an O vacancy with added 2 H near the interface of orthorhombic HfO2(100) on amorphous SiO2 (0.7 Å into the orthorhombic HfO2 from interface 1) was studied in HSE06 (remark: one site in one model; shallow levels aren't counted; the passivant doesn't stay bonded at the defect; a charge that is stable in HSE06 wasn't tried in r2SCAN; its depth differs with its charge), where its lowest-energy charge state with the Fermi level at the valence-band maximum of orthorhombic HfO₂ equals 4 e and its most stable charge state for E_F at the conduction band minimum of orthorhombic HfO₂ equals -1 e.

Within HSE06 on r²SCAN geometries, a Zn atom (bonded to 4 O; 3.74 Å from the defect) at interstitial H (charge -1; as H on metal; nearest metals Zn at 1.6 Å, Zn at 1.7 Å, Zn at 2.4 Å, Zn at 2.4 Å and Zn at 3.0 Å) in a-GaZnO (Ga:Zn = 1:5) (remark: such values missed their lab check; a learned potential made the glass; usually not the lowest form at this charge) is found to have a C_Q (e²qQ/h) of ⁶⁷Zn of 19.6 MHz.

Within harmonic transition-state theory on r²SCAN+rVV10//rev-vdW-DF2, the surface step HCOOH* → HCO* + OH* on Mo (321) precovered by 2.4 (Cp) per nm² (surface cell area 1.67 nm²) (remark: the same calculation in rev-vdW-DF2 missed its lab check on clean surfaces' barriers; the layer has a lower arrangement that the search missed; any barrier to entering the layer is left out) is found to have a common logarithm of the reaction probability per surface collision from the gas phase at 300 °C, layer blocking not included of 0.0.

The etch step (*Ge)2GeBr2 + Br(g) → (*Ge)GeBr3 + *Ge• (Br• breaking the Ge-Ge back bond; once the site has reacted with 1 HBr) on Ge(100)-(2×1):H with one H on each dimer atom (1.28 nm² surface cell) was studied in r²SCAN+rVV10 (remark: its electronic state is in doubt; the saddle covers only part of the step), where its zero-point correction to the activation barrier from the adsorbed state equals 0.00 eV.

RuCp2 adsorbed on fluorinated monoclinic ZrO2(001), with 7.5 bridging F per nm² (coverage 0.93 per nm², intact) was studied in r²SCAN+rVV10, where its total Bader charge summed over the adsorbate atoms, net of nuclear charge equals 0.08 e and its adsorption-induced vacuum level shift equals -0.67 eV.

a single adsorbed tungsten atom on (110)-oriented copper strained 3% in biaxial tension was studied in PBEsol (remark: not checked against measurements; the adatom is metastable, as it's lower once it enters or rearranges the surface; functionals disagree on its spin), where its second-lowest directional hopping barrier for surface diffusion equals 1.965 eV and its energy barrier for the exchange mechanism with a surface atom equals 0.125 eV.

Within r²SCAN, a vacancy of Al in rhombohedral LaAlO3 in R-3c (net spin 3 μB at charge +2 and 2 μB at charge +1) (remark: the same atoms are lower as another defect; the spin is unsure; this method missed its lab check) is found to have a trap level E_t − E_v (2+/+) of 0.00 eV and a trap depth E_c − E_t (2+/+) of 4.39 eV.

The V_{Zn}–Hᵢ center in wurtzite zinc oxide (total spin moment of 2 μB in the +1 charge state and 1 μB in the 0 charge state) was studied in HSE06, where its generalized coordinate change ΔQ, charge states +1/0 equals 2.96 amu^½ Å and its max. atomic displacement, +1/0 equals 0.23 Å.

The Hf primary knock-on atom (PKA) in hafnium oxide (monoclinic baddeleyite, a < b < c, β = 99°, bonded to 7 O, 192-atom supercell at 0 K, recoil along [-1 0.71 -0.52], 22° from pointing at a bonded neighbour, impact parameter 0.8 Å to the O atom 4.9 Å ahead, single trajectory at 32.6 eV recoil energy) was studied in HSE06 on r²SCAN geometries (remark: not checked against measurements), where its E_stored (relaxed defect configuration) equals 4.98 eV.

Within r²SCAN+rVV10, Ge,Ti-codoped polar orthorhombic ZrO₂ (Pca2₁) with 6.25% Ge and 6.25% Ti on the cation sites (σ = 0, Zr₂₈Ge₂Ti₂O₆₄ SQS (one configuration), monodomain, direction 1 = longest axis, direction 3 = +P defined from the fluorite structure) (remark: the polar phase is strongly distorted) is found to have a clamped-ion term e33^(0) of 0.47 C/m², an internal-strain term of e33 of -2.70 C/m² and a C33 at fixed internal atomic coordinates of 444 GPa.

the gas-phase dissociation ZnMe2(SMe2) → ZnMe2 + Me2S was studied in CCSD(T)//ωB97X-D3(BJ) (remark: not checked against measurements), where its bond cleavage energy at 0 K equals 0.26 eV.

Within rev-vdW-DF2, the band of the C-O stretch of CO bonded to Ru (the lower in wavenumber of 2 such; one mode per cell) at the reacting site after the step O-H* + RuCpEt(CO)2 → O-Ru(C5H5)(CO)2* + C2H6 on hydroxylated α-cristobalite SiO₂(101) (single silanols, 4.9 OH/nm²) (cell area 1.6 nm²) (remark: the product may have lower forms) is found to have a mean length of the bonds involved in the stretch of 1.160 Å.

Within r²SCAN with HSE06 band edges, an Y_{Al} center in InAl₃P₄ in No. 215 (alloy with ordered site occupancies, growth conditions best suited to forming the defect, μ_Y − μ_Y(elemental) = -3 eV, μ_Al − μ_Al(elemental) = -0.74 eV) (remark: not checked against measurements) is found to have a formation energy E_f of the defect with charge 0 for a Fermi level at the top of the valence band of 1.95 eV and an E_form (E_F at midgap) of 1.95 eV.

Ru on Al's site in alpha-Al2O3 in R-3c (charge +2, spin 3/2, about C3 symmetry, nucleus: Al with 6 O at 1.80 to 2.08 Å, 2.74 Å from the atom with the most spin) was studied in r²SCAN on HSE06 geometries, where its ²⁷Al quadrupolar coupling constant equals 8.33 MHz and its integrated spin magnetization in the atom's Voronoi volume equals 0.002 electrons.

Within HSE06 on r²SCAN+rVV10 geometries, a heterobilayer of ZrSSe over SnS₂, stacked AbC BaC, with atomic planes Se, Zr, S from the bottom up in the upper layer (stacking notation starts at the bottom, capitals mark anions, common in-plane lattice imposed on the layers) (remark: not checked against measurements) is found to have a vacuum-aligned VBM at Γ (upper-side vacuum) of -6.363 eV, a fraction of the VBM probability density in layer 1 from the bottom of 0.00 %, a fraction of the VBM probability density in layer 2 from the bottom of 100 %, an E_CBM(M) − E_vac (top side) of -5.035 eV, a CBM weight on layer 1 from the bottom of 15 % and a CBM weight on layer 2 from the bottom of 85 %.

the gas-phase protolysis WH2Cp2 + CH3CH2OH → WH(CH3CH2O)Cp2 + H2 was studied in PBE0-D3(BJ)//ωB97X-D3(BJ) (remark: the same calculation in ωB97M-V missed its lab check on activation energies), where its Δ‡H at 298 K (singlet PES, referenced to separated reactants) equals 219.2 kJ mol⁻¹.

An ordered monolayer of the carboxylic acid C9H18O2 (R-COOH → RCOO* + ½ H2, R = octyl) on bare θ-TaN(0001), ending in Ta (4.48 molecules per nm², 1 per cell) was studied in r²SCAN+rVV10 on rev-vdW-DF2 geometries (remark: not checked against measurements), where its work function of the bare surface equals 5.25 eV.

the AbC BcA-stacked SnSSe/SnSe₂ heterobilayer with SnSSe on top, ordered Se-Sn-S from the bottom (stacking notation starts at the bottom, capitals mark anions, common in-plane lattice imposed on the layers) was studied in HSE06-D3(BJ) on r²SCAN+rVV10 geometries (remark: not checked against measurements), where its potential step ΔV (upper minus lower vacuum) equals -316.8 mV.

layered hexagonal (held flat) AlN with Ca on 4.17% of the cation sites and Sn on 4.17% of the cation sites (stress-free, one quasi-random Al44Ca2Sn2N48 cell) was studied in LDA (remark: not checked against measurements), where its lattice parameter a equals 3.319 Å and its lattice constant c equals 4.177 Å.

Within TASK, tin on the gallium site near the interface of a-HfO₂ on a-InGa₃Zn₂O₈ (at a depth of 1.2 Å in amorphous InGa₃Zn₂O₈ from interface 1) (remark: one site in one model; a metastable level in HSE06; the glass itself may hold the carrier; includes a wider rearrangement of the stack; the same calculation in HSE06 missed its lab check) is found to have a Fermi level above the amorphous InGa₃Zn₂O₈ VBM at which charge states 0 and -1 have equal formation energy of 2.16 eV.

Within LAK on r²SCAN geometries, an O atom (bonded to 2 Ga and 1 Zn at 1.83 to 2.05 Å) (the lower in coupling of 2 such) in a-GaZnO (Ga:Zn = 5:1) (quenched sample no. 4, free of defects) (remark: such values missed their lab check; a learned potential made the glass) is found to have an electric quadrupole coupling constant C_Q of the O-17 nucleus of 4.48 MHz.

adsorbed SiCH₃ + adsorbed H → adsorbed CH₄ + adsorbed Si over Pt(111) was studied in rev-vdW-DF2, where its d(C–Si) at the transition state for the bond being cleaved equals 2.16 Å, its transition-state C–H distance for the bond being formed equals 1.36 Å, its abs(ν_imag) at the TS, rigid slab equals 1163 cm^-1, its q_Bader(ads) at the TS equals 1.50 e and its ZPE(TS) − ZPE(reactant state) equals -0.01 eV.

An O atom (bonded to 3 In and 1 Ga; 2.68 Å from the defect) at an O vacancy (charge 0; the missing O was bonded to 2 In and 2 Ga; nearest metals In at 1.9 Å, Ga at 2.1 Å, Ga at 2.2 Å, In at 2.4 Å and Zn at 2.9 Å) in amorphous In-Ga-Zn-O (In:Ga:Zn = 2:1:2) was studied in HSE06 on r²SCAN geometries (remark: such values missed their lab check; a learned potential made the glass; it may ionize in a larger cell), where its electric quadrupole coupling constant C_Q of the O-17 nucleus equals 1.97 MHz.

Within r²SCAN, HfO₂ in the antipolar Pbca structure, dual-substituted on the cation sublattice with 6.25% Y and 6.25% V (σ = 0, single SQS configuration, Hf₂₈Y₂V₂O₆₄) (remark: not checked against measurements) is found to have an E − E_Pca2_1 of 2.7 meV per formula unit.

The reaction SiHMe3 → SiMe3* + H* (dissociative adsorption) on adsorbate-free Al(111) (1.10 nm² surface cell) was studied in transition-state theory on r²SCAN+rVV10 (remark: this method missed its lab check on barriers), where its log10 of the rate coefficient in s⁻¹ for crossing the barrier out of the adsorbed state at 300 °C equals 6.1 and its log10 of the rate coefficient in s⁻¹ for crossing the barrier out of the adsorbed state at 400 °C equals 7.0.

the splitting of surface-bound SiBrCl into surface-bound SiBr and one chlorine adatom on the molybdenum/silicon-terminated (110) face of tetragonal MoSi₂ was studied in r²SCAN+rVV10//rev-vdW-DF2 (remark: the same calculation in rev-vdW-DF2 missed its lab check; the saddle is mainly another motion than the bond's breaking), where its activation energy from the adsorbed reactant equals 0.42 eV.

Within r²SCAN, near-interface N_O plus F in an a-Al₂O₃/a-InGaZnO₄ stack (at a depth of 0.2 Å in amorphous InGaZnO₄ from interface 1) (remark: one site in one model; its depth differs with its charge; not checked against measurements) is found to have a fluorine binding energy with respect to interstitial F 6.3 Å into amorphous InGaZnO₄ (positive = bound), Fermi level at the conduction-band minimum of amorphous InGaZnO₄ of 0.43 eV.

An O atom (bonded to 1 In and 3 Zn; 3.48 Å from the defect) at interstitial H (charge +1; as a hydroxyl; nearest metals Zn at 2.6 Å, In at 2.6 Å, Ga at 2.6 Å, In at 2.7 Å and Zn at 2.8 Å) in amorphous-phase InGaZnO₄ was studied in r²SCAN (remark: such values missed their lab check; a learned potential made the glass; includes a lasting rearrangement of the glass), where its electric quadrupole coupling constant C_Q of the O-17 nucleus equals -2.23 MHz and its quadrupolar asymmetry parameter η_Q equals 0.65.

a short-circuited Mo(110)/ZrO₂(001)/Mo(110) capacitor with a polar Pca2_1 film (8 cation planes thick, bcc Mo strained to fit the film, abrupt single-domain model, polarization counted from cubic fluorite, with 1 O added for each outermost cation at its top interface, polarized toward the top interface) was studied in TASK on r²SCAN+rVV10 geometries (remark: the same calculation in HSE06 missed its lab check), where its Schottky barrier for electrons Φ_Bn (P away from the contact) equals 1.67 eV, its electron barrier height for polarization directed toward the interface equals 1.70 eV, its E_F − E_V at the interface that the polarisation points away from equals 3.45 eV and its depth of the valence-band maximum below the electrode Fermi level (P toward the interface) equals 3.41 eV.

Within r²SCAN, the Si-O complex (substitutional Si and off-center substitutional O on two Ir sites) in iridium in No. 225 (4.53 Å pair in a 108-site cell, parent sites 3.85 Å apart, no host atom common to both first shells, O–Ir coordination number 3) (remark: this method missed its lab check on indium's pairs in Cu and Ag; may include binding to the vacancy beside O; the interaction reaches far, so further shells and periodic images may matter) is found to have an E_b (positive if bound) of -0.125 eV.

Si-doped wurtzite Zn₀.₆₇Mg₀.₃₃O with Si on 4.17% of cation sites and charge-compensating vacancies on 4.17% of cation sites (σ = 0, single SQS configuration, Zn₂₈Mg₁₆Si₂O₄₈) was studied in r²SCAN+rVV10 (remark: not checked against measurements), where its static dielectric constant perpendicular to c at fixed strain equals 7.46 and its κ_33 (static, fixed strain) equals 8.56.

a •N≡Ga3 dangling bond with an added F, near the interface of Si₃N₄ on polar-face Al₀.₂₅Ga₀.₇₅N (Si₃N₄/Al₀.₂₅Ga₀.₇₅N interface 2, nitrogen-polar (0001̄) orientation of the Al₀.₂₅Ga₀.₇₅N, 1.0 Å into the Al₀.₂₅Ga₀.₇₅N) was studied in HSE06 (remark: one site in one model; the passivant doesn't stay bonded at the defect; the defect moves or rebonds away from this site; its depth differs with its charge; this method missed its lab check), where its isotropic part of the 14N hyperfine tensor at the atom with the largest spin, charge state -1 equals 40.9 MHz.